Simulation summary

Task: estimate the DFT (LDA) result for CuAl4 in R-3m.
Answer: DOS near EF (about ±0.2 eV) 0.380 states/eV per atom

Task: estimate the DFT (r2SCAN) result for SrPd2Bi2 in P-1, no. 2.
Answer: lattice parameter a 4.804 Å, unit cell dimension b 4.925 Å and c-axis length 10.80 Å

Q: What does DFT (PBEsol) give for Ti6Ru5Ir in Immm, no. 71?
A: The wavenumber of the lowest-lying optical phonon at the Brillouin zone centre (negative if imaginary) is 133.0 cm^-1.

Task: estimate the r²SCAN-L result for Zn substituting for Pd in PdAl in P213 (1 in 16) (remark: doubtful: it includes the strain energy of another functional's geometry).
Answer: substitutional energy 1.24 eV